MgZnSe2 (P1), In substituting for Zn (site 2 of 3), 1 in 6; LDA; computed widest gap in the density of states around EF: 1.155 eV; computed HOMO-LUMO gap: 0.000 eV
orthorhombic PbPd2 (Pnma, orthorhombic); WC (remark: doubtful: it includes the strain energy of another functional's geometry); E_form: -0.2 eV per atom